Computed values

## Sn in Pm-3m
GGA-PBE results
volumetric mass density: 6.679 g/cm3
mean nearest-neighbour distance: 3.090 angstrom
unit cell dimension a: 3.090 angstrom
⟨dNN⟩ (Sn site, 6-fold coordination): 3.090 angstrom
lab value: Sn (phase not stated): density 7.3 g/cm³ (293 K, higher of two allotrope values)

## Mg6ZnO7 in R-3m, -1.2% biaxial strain in the (0001) plane
PET-MAD-S 1.6+D3(BJ) (machine-learned potential) results
strain energy Es: 3.391 meV/atom
mean in-plane normal stress in the tension-positive convention: -5.063 GPa

## Nb4AlN5 in C2/m
r²SCAN results
calculated VBM–CBM gap: 0.00 eV

## orthorhombic HfZrN₂ in Pmmn, no. 59, with the lattice vectors of ZrTiN₂
GGA-PBE results
mean nearest-neighbour distance: 2.196 angstrom
⟨dNN⟩ (Hf site, 6-fold coordination): 2.202 angstrom